Simulation summary

DFT-PBEsol run on Ni4PtCo (space group Pm, no. 6) finished: lattice parameter a = 4.328 Å, unit-cell parameter b = 2.560 Å, cell length c = 6.137 Å, crystallographic density D_x = 11.94 g/cm^3, mean distance to the closest neighbouring atom = 2.454 Å, conventional-cell β = 90.60 °
DFT-r2SCAN run on TiTa7 (space group P4/mmm), +1% uniaxial strain along [001] finished: lattice parameter a = 4.659 Å, cell length c = 6.645 Å, crystallographic density D_x = 15.14 g/cm^3, mean distance to the closest neighbouring atom = 2.857 Å, minimum first-shell coordination distance d_min of Ti = 2.868 Å, maximum first-shell Ti–neighbour separation r_max = 2.868 Å